First-principles data

According to r2SCAN on HSE06 geometries, the Co_{Ge} defect in diamond-cubic Ge (at the measured lattice, charge -1, spin 1, about C3v symmetry, nucleus: Ge with 4 Ge at 2.44 to 2.46 Å, 3.99 Å from the atom with the most spin, mean of 3 alike) (remark: sensitive to the k-mesh) has a spin density integrated over the atom's Voronoi cell of -0.007 electrons.
According to DD-PBE0 on HSE06 geometries, the Bi_{Si} defect in beta-Si3N4 (charge 0, spin 1/2, about Cs symmetry, nucleus: Bi with 4 N at 2.09 to 2.11 Å, part of the defect, 2.11 Å from the atom with the most spin) (remark: this charge is never the stable one) has a spin density integrated over the atom's Voronoi cell of 0.208 electrons.
According to r2SCAN on HSE06 geometries, the Se_{Si}–Te_{Si} center in diamond cubic Si (charge +1, spin 1/2, about C3v symmetry, nucleus: Si with 3 Si at 2.33 to 2.35 Å and 1 Te at 2.57 Å, 4.83 Å from the atom with the most spin, mean of 3 alike) (remark: probably depends on the cell's size; sensitive to the k-mesh) has a spin density integrated over the atom's Voronoi cell of 0.015 electrons.
According to r2SCAN on HSE06 geometries, the Zn_{Hf} defect in ordered Hf0.5Zr0.5O2 (Pc, no. 7) (polar orthorhombic phase, Hf and Zr in alternate (001) planes, charge -1, spin 1/2, about C1 symmetry, nucleus: O with 1 Hf at 2.00 Å, 1 Zr at 2.09 Å and 1 Zn at 2.16 Å, 2.68 Å from the atom with the most spin) (remark: this charge is never the stable one) has a spin density integrated over the atom's Voronoi cell of 0.061 electrons.
According to r2SCAN on HSE06 geometries, the N_{O}–Y_{Zr} center in monoclinic ZrO2 (charge +3, spin 1/2, on the O site with 3 Zr at a mean 2.09 Å, about C1 symmetry, nucleus: Y with 6 O at 2.16 to 2.35 Å, part of the defect, 3.63 Å from the atom with the most spin) has a spin density integrated over the atom's Voronoi cell of 0.001 electrons.
At the PBEsol on HSE06 geometries level, Mo on Ga's site in beta-Ga2O3 (C2/m) (charge 0, spin 3/2, on the Ga site with 6 O at a mean 2.00 Å, about Cs symmetry, nucleus: Mo with 6 O at 2.06 to 2.13 Å, part of the defect and with the most spin) shows a spin density integrated over the atom's Voronoi cell of 2.307 electrons.
According to PBEsol on HSE06 geometries, the Na_{Ga} defect in zinc-blende GaAs (F-43m, no. 216) (charge -1, spin 1/2, about C3v symmetry, nucleus: Ga with 4 As at 2.44 to 2.45 Å, 5.84 Å from the atom with the most spin, mean of 3 alike) has a spin density integrated over the atom's Voronoi cell of 0.011 electrons.
At the r2SCAN on HSE06 geometries level, the Mg_{Si}–S_{C} center in 4H-SiC (4H polytype, charge +1, spin 1/2, on the quasi-cubic site of C and the quasi-cubic site of Si, about C1 symmetry, nucleus: C with 3 Si at 1.81 to 1.84 Å and 1 Mg at 2.03 Å, 3.54 Å from the atom with the most spin) shows a spin density integrated over the atom's Voronoi cell of 0.143 electrons.
At the r2SCAN on HSE06 geometries level, the Al_{Hf}–Nb_{Hf} center in monoclinic HfO2 (charge -1, spin 1/2, about C1 symmetry, nucleus: Hf with 7 O at 2.03 to 2.25 Å, 3.38 Å from the atom with the most spin) shows a spin density integrated over the atom's Voronoi cell of 0.006 electrons.
At the DD-PBE0 on HSE06 geometries level, a vacancy of P next to interstitial H in zinc-blende GaP (F-43m) (charge -1, spin 1/2, about Cs symmetry, nucleus: P with 4 Ga at 2.35 to 2.39 Å, 2.39 Å from the atom with the most spin, mean of 2 alike) shows a spin density integrated over the atom's Voronoi cell of 0.053 electrons.
According to hybrid DFT (HSE06), the Si_{Al}–H_{i} center in θ-Al2O3 (charge +1, spin 1/2, on the Al site with 4 O at a mean 1.77 Å, about C1 symmetry, nucleus: Si with 4 O at 1.66 to 1.70 Å, part of the defect, 1.92 Å from the atom with the most spin) (remark: this charge is never the stable one) has a spin density integrated over the atom's Voronoi cell of 0.051 electrons, a s-orbital spin population in the atom's PAW sphere of 0.003 electrons, an atomic p spin population ρp (PAW sphere) of 0.020 electrons and an atomic d spin population ρd (PAW sphere) of 0.021 electrons.
According to hybrid DFT (HSE06), the Mg_{Zn}–W_{In} center in InGaZnO4 (P2/m, no. 10) (Ga and Zn ordered in rows, charge +1, spin 1, on the In site with 6 O at a mean 2.19 Å, about C1 symmetry, nucleus: W with 6 O at 2.02 to 2.12 Å, part of the defect and with the most spin) (remark: sensitive to the k-mesh) has a spin density integrated over the atom's Voronoi cell of 1.537 electrons, a s-orbital spin population in the atom's PAW sphere of 0.112 electrons, an atomic p spin population ρp (PAW sphere) of 0.004 electrons, an atomic d spin population ρd (PAW sphere) of 1.454 electrons and a f-projected spin magnetization within the atom's PAW sphere of 0.001 electrons.
According to hybrid DFT (HSE06), Mg on In's site next to N on O's site in bixbyite In2O3 (Ia-3) (charge +1, spin 1/2, on the In site with 6 O at a mean 2.19 Å, about C1 symmetry, nucleus: In with 5 O at 2.12 to 2.24 Å and 1 N at 2.29 Å, 2.29 Å from the atom with the most spin) has a spin density integrated over the atom's Voronoi cell of -0.002 electrons, a s-orbital spin population in the atom's PAW sphere of -0.004 electrons, an atomic p spin population ρp (PAW sphere) of -0.002 electrons and an atomic d spin population ρd (PAW sphere) of 0.002 electrons.
According to r2SCAN on HSE06 geometries, the Ni_{La} defect in A-La2O3 (charge +1, spin 2, about Cs symmetry, nucleus: La with 7 O at 2.32 to 2.68 Å, 5.97 Å from the atom with the most spin) (remark: a lower, rearranged state exists) has a spin density integrated over the atom's Voronoi cell of 0.011 electrons.
At the PBEsol on HSE06 geometries level, the P_{Si}–P_{Si} center in zircon-type HfSiO4 (charge +1, spin 1/2, about C1 symmetry, nucleus: Si with 4 O at 1.62 to 1.63 Å, 5.51 Å from the atom with the most spin) (remark: this charge is never the stable one) shows a spin density integrated over the atom's Voronoi cell of 0.001 electrons.
According to DD-PBE0 on HSE06 geometries, the Zn_{Sn} defect in rutile SnO2 (P4_2/mnm, no. 136) (charge +1, spin 3/2, about Cs symmetry, nucleus: Sn with 6 O at 2.06 to 2.09 Å, 4.24 Å from the atom with the most spin, mean of 2 alike) (remark: a lower, rearranged state exists) has a spin density integrated over the atom's Voronoi cell of 0.000 electrons.
At the r2SCAN on HSE06 geometries level, the Ru_{Al} defect in wurtzite AlN (P6_3mc, no. 186) (charge -1, spin 1, about C3v symmetry, nucleus: Ru with 4 N at 2.11 to 2.13 Å, part of the defect and with the most spin) (remark: the ground state is unsure) shows a spin density integrated over the atom's Voronoi cell of 1.429 electrons.
At the r2SCAN on HSE06 geometries level, the Fe_{Ga}–Ge_{Ga} center in wurtzite GaN (P6_3mc, no. 186) (charge 0, spin 2, about C1 symmetry, nucleus: Ga with 4 N at 1.90 to 2.00 Å, 3.17 Å from the atom with the most spin) shows a spin density integrated over the atom's Voronoi cell of 0.009 electrons.
At the PBEsol on HSE06 geometries level, Si on In's site next to a vacancy of P in zinc-blende InP (F-43m) (charge +1, spin 1/2, about Cs symmetry, nucleus: P with 4 In at 2.55 to 2.57 Å, 6.27 Å from the atom with the most spin) shows a spin density integrated over the atom's Voronoi cell of 0.021 electrons.
According to r2SCAN on HSE06 geometries, the Ge_{Y}–V_{O} center in cubic Y2O3 (charge 0, spin 1/2, on the Y site with 6 O at a mean 2.28 Å, about C1 symmetry, nucleus: Y with 5 O at 2.17 to 2.31 Å, 3.71 Å from the atom with the most spin) (remark: this charge is never the stable one) has a spin density integrated over the atom's Voronoi cell of 0.090 electrons.